Compound, System, Functional, Remark, Result
"thermal ALD of Rh on Rh(111) from [RhCl(CO)2]2, then NH3, then H2", "doses: 10 Pa for 2 s then 100 Pa for 10 s then 100 Pa for 10 s, with 5 s purges", a mean-field microkinetic model on r²SCAN+rVV10//rev-vdW-DF2 (worse than guessing on published processes), "this model missed its lab check; the model has no sink for the precursor's carbon, so any that stays limits growth; the slab's lower magnetic state isn't used", low-temperature edge of the ALD window for temperatures scanned from 50 to 400 °C 150 °C
"thermal-mode ALD of IrAl, step 1 Ir(CH2CHCH2)3, step 2 AlI3, step 3 H2, on the IrAl(110) growth surface with both Al and Ir in the terminating layer", "doses: 10 Pa for 2 s then 100 Pa for 10 s then 100 Pa for 10 s, with 5 s purges", a mean-field microkinetic model on rev-vdW-DF2 (worse than guessing on published processes), "this model missed its lab check; the model has no sink for the precursor's carbon, so any that stays limits growth; rests on which adsorbates are assumed to crowd each other; the precursor may go on decomposing, so the real window may end far lower; the film may be impure; by-products leave only because the model's crowding weakens their binding", low-temperature edge of the ALD window for temperatures scanned from 50 to 400 °C 150 °C
"thermal ALD of Ru on Ru(0001) from Ru(C6H6)(tmm), then O2, then CH3OH", "doses: 10 Pa for 2 s then 100 Pa for 10 s then 100 Pa for 10 s, with 5 s purges, tmm: trimethylenemethane", a mean-field microkinetic model on optB88-vdW//rev-vdW-DF2 (worse than guessing on published processes), "this model missed its lab check; the model has no sink for the precursor's carbon, so any that stays limits growth", low-temperature edge of the ALD window for temperatures scanned from 50 to 400 °C 100 °C
Ir growth on Ir(211) by thermal ALD with Ir(C2H4)2Cp–O3–H2 cycles, "doses: 10 Pa for 2 s then 100 Pa for 10 s then 100 Pa for 10 s, with 5 s purges", a mean-field microkinetic model on optB88-vdW//rev-vdW-DF2 (worse than guessing on published processes), "this model missed its lab check; every site acts as a step edge in the model; the precursor already loosens a ligand as it lands; the model has no sink for the precursor's carbon, so any that stays limits growth", low-temperature edge of the ALD window for temperatures scanned from 50 to 400 °C 75 °C
AB-type thermal TiSi2 ALD with TiBr4 (A) and Si2H6 (B) on Si-terminated C49-TiSi2(021) (lattice constants a < c < b), "doses: 10 Pa for 2 s then 100 Pa for 10 s, with 5 s purges", a mean-field microkinetic model on optB88-vdW//rev-vdW-DF2 (worse than guessing on published processes), this model missed its lab check; some by-products' volatility is assumed, low-temperature edge of the ALD window for temperatures scanned from 50 to 400 °C 250 °C; upper temperature limit of the ALD window (scanned from 50 to 400 °C) 400 °C
NiSi2 thermal ALD with sequential Ni(Cp)2 and SiH3N(CH3)2 pulses on Si-terminated NiSi2(111), "doses: 10 Pa for 2 s then 100 Pa for 10 s, with 5 s purges", a mean-field microkinetic model on r²SCAN+rVV10//rev-vdW-DF2 (worse than guessing on published processes), "this model missed its lab check; growth from the precursor alone may be false; the model has no sink for the precursor's carbon, so any that stays limits growth", low-temperature edge of the ALD window for temperatures scanned from 50 to 400 °C 225 °C
"thermal ALD of CoSi on Co/Si-terminated CoSi(100) from Co(acac)2, then SiHCl3, then H2", "doses: 10 Pa for 2 s then 100 Pa for 10 s then 100 Pa for 10 s, with 5 s purges, acac: acetylacetonate", a mean-field microkinetic model on rev-vdW-DF2 (worse than guessing on published processes), "this model missed its lab check; growth from the precursor alone may be false; the model has no sink for the precursor's carbon, so any that stays limits growth; some by-products' volatility is assumed; the precursor may go on decomposing, so the real window may end far lower; the film may be impure; by-products leave only because the model's crowding weakens their binding", low-temperature edge of the ALD window for temperatures scanned from 50 to 400 °C 350 °C
"thermal-mode ALD of RhAl, step 1 Rh(CH2CHCH2)3, step 2 AlCl3, step 3 H2, on the RhAl(110) growth surface with both Al and Rh in the terminating layer", "doses: 10 Pa for 2 s then 100 Pa for 10 s then 100 Pa for 10 s, with 5 s purges", a mean-field microkinetic model on r²SCAN+rVV10//rev-vdW-DF2 (worse than guessing on published processes), "this model missed its lab check; the model has no sink for the precursor's carbon, so any that stays limits growth", low-temperature edge of the ALD window for temperatures scanned from 50 to 400 °C 300 °C